First-principles data

When a N dopant on an O site (NO) in tetragonal SrHfO3 [I4/mcm, tetragonal] (site 4a at 0 0 0.25) is calculated with r²SCAN with HSE06 band edges (remark: The perfect crystal gains by a distortion that a defect or a carrier set off in another calculation, so it is probably unstable at 0 K, and these numbers are for the undistorted form), the unpaired electrons (charge +3) is 2, the unpaired electrons (charge +2) is 1, the unpaired electrons (charge +1) is 0.00, the unpaired electrons (charge 0) is 1 and the unpaired electrons (charge -1) is 0.00.
We ran r²SCAN with HSE06 band edges on Be vacancy in wurtzite BeTe [P63mc] and found that its transition level above valence band (0/-1) is 0.15 eV, its transition level below conduction band (0/-1) is 2.76 eV, its transition level above valence band (-1/-2) is 0.61 eV and its transition level below conduction band (-1/-2) is 2.31 eV.